First-principles data

1. Zr2TaMoGe2 [Pmc21]: vdW-DF-C09 density of states within about 0.4 eV of the Fermi energy 0.341 states/eV per atom
2. Ca-Cd compound Ca5Cd2 [C2/c, No. 15]: DFT-LDA density of states within about 0.4 eV of the Fermi energy 0.966 states/eV per atom
3. rhodium germanide (RhGe4) [P3121, No. 152]: r2SCAN meta-GGA (remark: doubtful: the average over energy may be far from the value at the Fermi level itself, and can even change the other way) density of states within about 0.4 eV of the Fermi energy 0.233 states/eV per atom
4. V2Sn3S3Se7 [P3m1], on the lattice of V2Pt3S3Se7: rev-vdW-DF2 density of states within about 0.4 eV of the Fermi energy 0.438 states/eV per atom, spin polarization near the Fermi level 62.61 %, maximum site-projected spin moment 1.383 Bohr magnetons
5. B13P2 [R-3m]: DFT-LDA density of states within about 0.4 eV of the Fermi energy 0.204 states/eV per atom
6. La4FeCuCo2Ge8 [Cm], -4.5% biaxial strain in the (001) plane: r2SCAN meta-GGA density of states within about 0.4 eV of the Fermi energy 0.484 states/eV per atom, ΔE vs. the undeformed cell 44.13 meV per atom, direction-averaged in-plane stress σip (positive for tension) -8.584 GPa
7. tantalum tungsten molybdenum nitride (TaW4MoN6) [P3m1, No. 156]: optB88-vdW density of states within about 0.4 eV of the Fermi energy 0.680 states/eV per atom
8. Nb2Sn3Ge [Fdd2]: r2SCAN+rVV10 density of states within about 0.4 eV of the Fermi energy 0.487 states/eV per atom
9. In3Au3S3Te2Se [Cm, No. 8]: DFT (PBEsol) density of states within about 0.4 eV of the Fermi energy 0.310 states/eV per atom
10. R-phase TiNi [P-3, No. 147], (0001)-plane biaxial strain: +2%: r2SCAN meta-GGA density of states within about 0.4 eV of the Fermi energy 1.134 states/eV per atom, ΔE vs. the undeformed cell 5.421 meV per atom, direction-averaged in-plane stress σip (positive for tension) 3.064 GPa
11. VS3 [P-1]: DFT-LDA (remark: doubtful) density of states within about 0.4 eV of the Fermi energy 0.427 states/eV per atom
12. Ru-Fe-Co-Ga compound RuFeCoGa [P-42m, No. 111]: v2-sregTM density of states within about 0.4 eV of the Fermi energy 0.625 states/eV per atom, spin polarization near the Fermi level 26.36 %, maximum site-projected spin moment 2.766 Bohr magnetons
13. hafnium nickel germanide (Hf8NiGe3) [P422, No. 89], strained +4.5% in shear between [100] and [001]: r2SCAN meta-GGA density of states within about 0.4 eV of the Fermi energy 0.735 states/eV per atom, ΔE vs. the undeformed cell 9.755 meV per atom, tangential stress 3.782 GPa
14. ordered Mg0.5Zn0.5LaIn [C2/m, No. 12]: HSE06 hybrid DFT density of states within about 0.4 eV of the Fermi energy 0.715 states/eV per atom
15. Cu3AsSeS3 [Amm2, No. 38]: r2SCAN meta-GGA density of states within about 0.4 eV of the Fermi energy 0.226 states/eV per atom, ΔE vs. Cm order 1.515 meV per atom
16. hafnium tin platinum telluride (HfSnPt2Te8) [C2/m, No. 12]: rev-vdW-DF2 density of states within about 0.4 eV of the Fermi energy 0.382 states/eV per atom
17. Ta4CO2N [P4/mmm]: DFT (PBEsol) density of states within about 0.4 eV of the Fermi energy 0.456 states/eV per atom
18. MnAl [Pm-3m], spins parallel: r2SCAN meta-GGA density of states within about 0.4 eV of the Fermi energy 0.513 states/eV per atom, spin polarization near the Fermi level -37.78 %, maximum site-projected spin moment 3.253 Bohr magnetons; vs lab value: MnAl (τ, P4/mmm): ordered moment 1.94 μB (for Mn)
19. ordered Ti5Ta0.5Nb0.5 [C2/m, No. 12], +3.6% biaxial strain parallel to (001), zero out-of-plane strain: r2SCAN+rVV10 density of states within about 0.4 eV of the Fermi energy 1.565 states/eV per atom, ΔE vs. the undeformed cell 33.59 meV per atom, direction-averaged in-plane stress σip (positive for tension) 8.009 GPa
20. Sn3ZrS7Te [P3m1, No. 156], +1.6% strain applied along the [1-100] axis: vdW-DF2 density of states within about 0.4 eV of the Fermi energy 0.185 states/eV per atom
21. Fe-Co-Mn compound Fe2CoMn3 [P2/m, No. 10], under 8 GPa pressure: v2-sregTM density of states within about 0.4 eV of the Fermi energy 1.084 states/eV per atom, maximum site-projected spin moment 1.414 Bohr magnetons
22. Sr-Pd-Au compound Sr4Pd2Au [R3m, No. 160], R3m ordering, 75% unlike pairs: r2SCAN meta-GGA density of states within about 0.4 eV of the Fermi energy 0.531 states/eV per atom, E_rel (reference: R-3m ordering, 100% unlike pairs) -4.015 meV per atom
23. C6H14AgN4O12 [P-1, No. 2], (001)-plane biaxial strain: -1%: r2SCAN meta-GGA (remark: doubtful: the average over energy may be far from the value at the Fermi level itself, and can even change the other way) density of states within about 0.4 eV of the Fermi energy 0.083 states/eV per atom
24. Fe-Pt-Cu-Ni compound FePtCuNi2 [Cm, No. 8], R3m ordering, 20% unlike pairs: r2SCAN meta-GGA density of states within about 0.4 eV of the Fermi energy 0.829 states/eV per atom, spin polarization near the Fermi level -63.42 %, maximum site-projected spin moment 2.969 Bohr magnetons
25. tantalum sulfide (TaS2) [Fmm2, No. 42], relaxed from the Fmm2 structure: LDA+SOC density of states within about 0.4 eV of the Fermi energy 0.616 states/eV per atom
26. hafnium tungsten nitride (HfWN2) [P-6, No. 174], (10-10)-plane biaxial strain: +0.8%: r2SCAN meta-GGA density of states within about 0.4 eV of the Fermi energy 0.161 states/eV per atom, ΔE vs. the undeformed cell 2.648 meV per atom, direction-averaged in-plane stress σip (positive for tension) 4.716 GPa
27. AlZnCo2Rh2Ti2 [P-4m2, No. 115], P-4m2 ordering, 67% unlike pairs: r2SCAN meta-GGA density of states within about 0.4 eV of the Fermi energy 0.588 states/eV per atom, E_rel (reference: P-4m2 ordering, 100% unlike pairs) 63.88 meV per atom
28. La4SbS7 [P-4m2, No. 115], lattice fixed to that of La4AsS7: DFT (PBEsol) density of states within about 0.4 eV of the Fermi energy 0.206 states/eV per atom
29. CoRu5Sn6 [C2/m], -1.2% biaxial strain in the (001) plane: DFT (PBEsol) density of states within about 0.4 eV of the Fermi energy 1.056 states/eV per atom, spin polarization near the Fermi level -20.01 %, maximum site-projected spin moment 1.167 Bohr magnetons, ΔE vs. the undeformed cell 2.535 meV per atom, direction-averaged in-plane stress σip (positive for tension) -2.065 GPa
30. Mn-Fe-Sn compound MnFeSn [Pnma, No. 62]: N12 density of states within about 0.4 eV of the Fermi energy 0.852 states/eV per atom, spin polarization near the Fermi level -38.10 %, maximum site-projected spin moment 2.637 Bohr magnetons
31. HfTiAg10 [I4/mmm]: DFT (PBEsol) density of states within about 0.4 eV of the Fermi energy 0.557 states/eV per atom
32. tantalum germanide (TaGe2) [Fddd, No. 70]: DFT (PBEsol) density of states within about 0.4 eV of the Fermi energy 0.438 states/eV per atom